- Sn$_{2}$SiGe$_{3}$ [P3m1], biaxially strained by -1% in the (0001) plane: GFN1-xTB (tight binding) average volume per atom 26.0 Å³ per atom